DFT results

a-InGaZnO₄ cooled at a rate of 270 × 10¹² K/s, O atom (neighbours Zn at 1.88 Å (which has 4 O), Zn at 1.96 Å (4 O), Zn at 2.00 Å (3 O), Zn at 2.02 Å (4 O); 3.57 Å from the defect) at an O vacancy holding one H (charge -1; as H on metal; the missing O was bonded to 1 In, 1 Ga and 2 Zn; nearest metals Zn at 1.7 Å, Zn at 1.8 Å, Ga at 1.8 Å, In at 2.6 Å and Zn at 3.3 Å) | LAK on r²SCAN geometries (remark: such values missed their lab check; a learned potential made the glass; it may ionize in a larger cell; metals trap two of the electrons, and in HSE06 such forms are almost never as stable as charge +1) | ¹⁷O QCC (C_Q): 3.43 MHz | asymmetry parameter η of the electric field gradient tensor: 0.48